{"compound": "Cs2GeBr6", "space_group": "Fm-3m", "method": "HSE03", "calculated energy gap [eV]": 1.95}
{"compound": "La2 Rh1(112̄0) surface", "space_group": "R3̄m", "system": "6.4-Å-thick slab", "method": "hybrid DFT (HSE06)", "calculated energy gap [eV]": 0.00}
{"compound": "Zr2Fe8SiGe3", "space_group": "Amm2", "method": "rMS-RPBEl", "calculated energy gap [eV]": 0.00}
{"compound": "Cu2 Li2 S4 Ti1(001) surface", "space_group": "I4̄2m", "system": "22.5-Å-thick slab", "method": "HISS", "calculated energy gap [eV]": 3.09}
{"compound": "titanium(IV) selenide", "system": "(001) surface slab, thickness ~8 Å, S replacing the outermost Se atoms", "method": "DFT (r2SCAN)", "remark": "doubtful: the gap is so narrow that the bands may be crossed or inverted", "calculated energy gap [eV]": 0.11}
{"compound": "rhombohedral nickel subselenide(101̄0) surface", "space_group": "R32", "system": "10.3-Å-thick slab", "method": "HSEsol", "calculated energy gap [eV]": 0.00}
{"compound": "Mg1 Sc2 Se1", "space_group": "R3̄m", "method": "vdW-DF2", "calculated energy gap [eV]": 0.00}
{"compound": "NbInS2", "space_group": "P-6m2", "system": "(11-20) surface, 8.2 Å film", "method": "HSE12s", "calculated energy gap [eV]": 0.00}
{"compound": "Cd4 S1 Te4 Zn1(100) surface", "space_group": "Imm2", "system": "4.4-Å-thick slab", "method": "DFT (PBEsol)", "calculated energy gap [eV]": 1.57}
{"compound": "As1 P5 Y6(010) surface", "space_group": "C2/m", "system": "11.9-Å-thick slab", "method": "HSEsol", "calculated energy gap [eV]": 0.00}
{"compound": "Ag2 Ba2 Sn1", "system": "(010) surface slab, thickness t ≈ 13 Å (ordered-cell indices)", "method": "DFT (r2SCAN)", "calculated energy gap [eV]": 0.00}
{"compound": "lithium azide(112̄0) surface", "space_group": "R3̄m", "system": "4.9-Å-thick slab", "method": "sX-LDA", "calculated energy gap [eV]": 4.51}